DFT results

compound & space group & functional & result \\
\hline
monoclinic GeLa$_{3}$Pt$_{3}$ & C2/m, no. 12 & r2SCAN & average Bader volume per La atom 22.0 Å³; average Bader volume per Pt atom 27.8 Å³; average Bader volume per Ge atom 18.7 Å³ \\
rhombohedral Ge$_{4}$Ni$_{2}$Pt & R-3m, no. 166 & r2SCAN & average Bader volume per Ni atom 12.2 Å³; average Bader volume per Pt atom 20.4 Å³; average Bader volume per Ge atom 15.5 Å³ \\